Calculated properties

| Formula | Case | Theory | Remark | ¹¹⁵In NQCC (C_Q) [MHz] |
|---|---|---|---|---|
| amorphous InGaZnO4 | In atom (bonded to 4 O and 1 H; to 5 O without the defect; 1.82 Å from the defect) at an O vacancy holding two H (charge 0; as two H on metals; the missing O was bonded to 2 In, 1 Ga and 1 Zn; nearest metals In at 2.1 Å, Zn at 2.2 Å, Ga at 2.3 Å, In at 2.6 Å and Zn at 3.0 Å) | HSE06 on r2SCAN geometries | such values missed their lab check, which had only other elements; a learned potential made the glass | -181 |